Crystal & Symmetry & System & expt. & Functional & Remark & Result \\
\hline
Ga$_6$ScY & P4/mmm & - & - & r2SCAN & - & atomic volume 18.0 A^3/atom \\
C$_{10}$H$_6$As$_4$Se$_4$ & Fmmm & - & - & r2SCAN+D3(BJ) & - & calculated electronic band gap 0.47 eV \\
VClBr$_3$ & Pmn2$_1$ & at 2 GPa & - & rev-vdW-DF2 & - & atomic volume 27.6 A^3/atom \\
CoRh$_2$Nb & P4/mmm & - & - & r2SCAN & - & K$_0$ 267 GPa \\
murdochite-type MnMg$_6$O$_8$ & - & - & - & HSE06 & doubtful: it includes the strain energy of another functional's geometry & enthalpy of formation -2.66 eV per atom \\
C3H9Br2ITe & C2/c & - & - & HSE06 & - & atomic volume 18.4 A^3/atom \\
CaGaSbS & R3m & - & - & r2SCAN & - & electron band mass 0.08 m0 \\
InNb$_3$ & Pm-3n & - & band gap 0 eV (a metal, no gap) & MS0 & - & calculated electronic band gap 0.00 eV \\